DFT results

Ag-Ga-Sn compound Ag₈Ga₆Sn [R3̄]; r2SCAN; electric field gradient (EFG) V_zz at gallium nuclei -3.98 ×10²¹ V/m²; gallium electric field gradient (EFG) asymmetry parameter 0.40; Ga NQCC (absolute value) 16.5 MHz; max. NQR freq. (Ga) 8.45 MHz; electric field gradient (EFG) V_zz at tin nuclei -11.9 ×10²¹ V/m²; tin electric field gradient (EFG) asymmetry parameter 0.00
copper gallium sulfide (Cu₂GaS₃) [Imm2]; r2SCAN; unscreened free-electron (Drude) plasma energy 2.94 eV; minimum unscreened plasma energy over polarizations 2.53 eV; lowest plasmon energy 1.69 eV; spectral width of the transmission window above the plasmon 0.53 eV; α_s (opaque sample) 65 %; daylight transmittance of a 10 nm film 89 %
CaNiSiN [P4/nmm]; r2SCAN; ε_2^inter(0.5 eV) 1.6; ε_2^inter(0.75 eV) 9.0; ε_2^inter(1 eV) 12; ε_2^inter(1.25 eV) 9.2; ε_2^inter(1.5 eV) 4.6; ε_2^inter(2 eV) 5.8
Cs2Li2NpSe4 [C2/m]; r²SCAN+rVV10; occupation n_5p per Cs atom 6.0; VBM-referenced center of mass of the occupied Cs 5p partial DOS -8.12 eV; occupation n_6d per Np atom 2.3; occupation n_5f per Np atom 3.9; VBM-referenced center of mass of the occupied Np 5f partial DOS -0.62 eV; occupation n_4p per Se atom 4.9
Ba-Sr-Au-Sn compound BaSr₂Au₈Sn₃ [C2/m]; r2SCAN; DOS at the Fermi level (SOC included) 0.38 per eV per atom
HgRuBr2F4 [C2/m]; r²SCAN+rVV10; first-neighbor distance r(Ru–F) 1.91 angstrom; first-neighbor distance r(Ru–Br) 2.48 angstrom; first-neighbor distance r(Hg–Br) 2.49 angstrom
Zr-Nb-Ru compound Zr₄NbRu₅ [P4/mmm]; r2SCAN; unscreened free-electron (Drude) plasma energy 4.16 eV; minimum unscreened plasma energy over polarizations 3.43 eV; lowest plasmon energy 11.63 eV; α_s (opaque sample) 43 %; daylight transmittance of a 10 nm film 18 %; spectral width of the indefinite-permittivity range 0.00 eV
terbium hydride (TbH₃) [P3̄c1]; HSE06 (remark: 4f levels left out); computed minimum direct band gap 0.27 eV
Rb₂PtBr₂F₄ [I4/mmm]; r2SCAN; ΔE(VB1–VB2) 0.00 eV
sodium thallium indium bromide (NaTlIn₂Br₈) [R32]; r²SCAN+rVV10; electric field gradient (EFG) V_zz at indium nuclei -0.41 ×10²¹ V/m²; indium electric field gradient (EFG) asymmetry parameter 0.00; In NQCC (absolute value) 7.64 MHz; max. NQR freq. (In) 1.27 MHz
Ti2Co2Ga [Immm]; r2SCAN; occupation n_3d per Ti atom 2.9; normalized first moment of the occupied Ti 3d projected density of states about E_F -2.08 eV; occupation n_3d per Co atom 7.9; normalized first moment of the occupied Co 3d projected density of states about E_F -1.98 eV; occupation n_4s per Ga atom 1.2; normalized first moment of the occupied Ga 4s projected density of states about E_F -7.49 eV
BaSrLa4O8 [Pmc21]; r2SCAN; m_e*[100] 0.85 mₑ; m_e*[010] 1.1 mₑ; m_e* along c 1.4 mₑ
Nb-Co-Ni compound Nb₂CoNi₃ [P6₃/mmc]; r2SCAN; reflectance at 450 nm 59 %; reflectance at 550 nm 63 %; reflectance at 633 nm 67 %; reflectance at 650 nm 67 %
Ba2SeS [I41/amd]; r²SCAN+rVV10; conduction-band density-of-states effective mass 0.88 mₑ; conduction-band effective DOS at 300 K 2.1e+19 cm^-3; energy difference between the first and second conduction bands 0.00 eV; hole effective mass 0.84 mₑ; DOS effective mass m*_DOS (holes) 2.8 mₑ; valence-band effective DOS at 300 K 1.2e+20 cm^-3
Cs-Ga-Bi compound Cs₃GaBi₂ [Ibam]; r²SCAN+rVV10; ⟨V_Bader⟩(Cs) 43.9 Å³; ⟨V_Bader⟩(Ga) 22.3 Å³; ⟨V_Bader⟩(Bi) 57.5 Å³
Y-Cu-Al compound Y₄CuAl [C2/c]; r2SCAN; formation energy from the elements -0.1 eV/atom